Calculations on triclinic BaV8O16 [P-1] with r2SCAN+U yield a density of 4.57 g/cm³ and an energy above competing phases of 5 meV/atom.
With the study of adsorption in HSE06 (starting from r2SCAN's structures), we obtain for a (001)-oriented tetragonal LaIr4B4 surface [P42/n] an adsorption energy of S by HSE06 of -2.56 eV.
With r2SCAN+rVV10, we obtain for cubic Li3In [Fm-3m] a bulk modulus of 26 GPa.
With r2SCAN meta-GGA, we obtain for tetragonal Ti2SnO6 [P42/mnm] a computed least direct gap of 2.06 eV.
Calculations on monoclinic CsV4S8 [C2] with r2SCAN meta-GGA yield a density of 2.94 g/cm³, an energy above competing phases of 11 meV/atom and a cohesive energy of 4.49 eV/atom.
Calculations on monoclinic SrPbO2 [C2/c] with the study of doping limits (r2SCAN, against HSE06's band edges) yield a p-type doping limit above the valence-band top of -0.01 eV and a n-type doping limit below the conduction-band bottom of 0.66 eV.
With r2SCAN meta-GGA, we obtain for a dilute Ag solute in WRu3 [P63/mmc] a heat of solution of Ag of 1.29 eV, a heat of solution of Ag at saturation of 1.29 eV and a change of volume by one atom of Ag of 2.5 Å³.
Calculations on monoclinic Cu2ZnSiTe2Se2 [C2] with HSE06 hybrid DFT yield a computed least direct gap of 1.49 eV.
With r2SCAN meta-GGA, we obtain for A15 V3Pd [Pm-3n] a formation energy of -0.16 eV per atom.
With r2SCAN+rVV10, against HSE06's band edges, we obtain for the nitrogen interstitial in orthorhombic AgGaTeSe [I212121] a defect's acceptor level, above the valence-band top of 1.14 eV.
With BEEF-vdW, on RPBE's structures, we obtain for a (103)-oriented tetragonal ThCu2Ge2 surface [I4/mmm] an adsorption energy of OH by BEEF-vdW of -1.41 eV, an adsorption energy of Cl by BEEF-vdW of -1.88 eV and an adsorption energy of Cl less that of OH by BEEF-vdW of -0.48 eV.
With r2SCAN+U, we obtain for trigonal Ca24Co5GaO36 [P-3] a density of 3.95 g/cm³, an energy above competing phases of 38 meV/atom and a states at Fermi level of 0.24 per eV per atom.